Computed values

[DFT-r2SCAN] ZrVZn₄ [F-43m]: average volume per atom = 15.3 A^3/atom
[DFT-r2SCAN] Ti₃AgAu₂Al₃ [Cmcm]: average volume per atom = 16.4 A^3/atom
[DFT-r2SCAN] Yb₂HfTa₂C₅ [P2/m]: average volume per atom = 12.8 A^3/atom
[r2SCAN+rVV10] CaBi2O6 [P-31m]: average volume per atom = 14.5 A^3/atom
[r2SCAN+U] Ca₇BeMn₈Te₈O₄₈ [P1]: average volume per atom = 12.4 A^3/atom
[DFT-PBEsol] ThPt12 [I4/mmm]: average volume per atom = 16.6 A^3/atom
[r2SCAN+rVV10] Nb₂O₃(SO₄)₂ [R32]: average volume per atom = 12.9 A^3/atom
[DFT-r2SCAN] Sc₁₁Hg₄B₂₀ [P-6m2]: average volume per atom = 12.0 A^3/atom